Simulation summary

## surface-hydroxylated bixbyite-structured In2O3(111) bearing 3.4 bridge-bonded OH per nm², surface In atom (bonded to 5 O, and to Cl of the adsorbate; 1.3 Å below the adsorbate-free surface's top heavy atom) beside reacted HCl (split into Cl (on In) and H (on O)), at a coverage of 0.56/nm²
r²SCAN+rVV10 results
remark: other products may be lower
shortest In–O bond: 2.09 Å
longest In–O bond length: 2.29 Å
r(In_surf–Cl_ads): 2.67 Å